Simulation summary

Compound & Symmetry & Functional & G-modulus [GPa] & Young modulus [GPa] \\
\hline
GaFe$_6$ & R$\bar{3}$m & r²SCAN+rVV10 & 75 & 196 \\
PdSbSe & P2$_1$3 & DFT-LDA & 39 & 106 \\
La$_3$Sb$_2$S & P$\bar{3}$m1 & r²SCAN+rVV10 & 37 & 92 \\
InCo$_2$Nd$_2$ & P4/mbm & r2SCAN meta-GGA & 27 & 71 \\
AlPd$_2$La$_2$ & Immm & r2SCAN meta-GGA & 25 & 69 \\
AuLa$_5$Te$_4$ & I4/m & r²SCAN+rVV10 & 28 & 73 \\
Zn$_4$CdSe$_5$ & I$\bar{4}$ & r²SCAN+rVV10 & 26 & 68 \\
Al$_3$Pt$_4$Pr$_2$ & Cmce & r2SCAN meta-GGA & 44 & 120 \\
Sn$_3$Sc$_5$ & P6$_3$/mcm & r2SCAN meta-GGA & 56 & 136 \\
ScRu3Al2 & Cmmm & DFT (PBEsol) & 81 & 212 \\
ReVO$_4$ & C2/m & r2SCAN meta-GGA & 126 & 325 \\
IrBa$_2$SiO$_6$ & Fm$\bar{3}$m & r2SCAN meta-GGA & 102 & 261 \\